Q: What does LAK on r2SCAN geometries give for an O atom (bonded to 1 In, 1 Ga and 2 Zn; 3.78 Å from the defect) at interstitial H (charge -1; as a hydroxyl; nearest metals Ga at 2.4 Å, Zn at 2.6 Å, In at 2.8 Å, In at 2.9 Å and Ga at 3.2 Å) in a-InGaZnO (In:Ga:Zn = 1:4:1) (remark: such values missed their lab check; a learned potential made the glass; metals trap two of the electrons, and in HSE06 such forms are almost never as stable as charge +1)?
A: The oxygen-17 quadrupolar coupling C_Q is -1.35 MHz.

Task: estimate the DFT-r2SCAN result for an O atom (bonded to 1 In and 2 Ga; 2.65 Å from the defect) at an O vacancy (charge 0; the missing O was bonded to 3 In; nearest metals In at 1.9 Å, In at 2.1 Å, In at 2.4 Å, Ga at 3.3 Å and Ga at 3.6 Å) in reduced-density amorphous InGaZnO$_{4}$ (ρ = 4.75 g cm⁻³) (remark: such values missed their lab check; a learned potential made the glass).
Answer: oxygen-17 quadrupolar coupling C_Q 5.33 MHz and asymmetry η$_{Q}$ of the quadrupole coupling tensor 0.59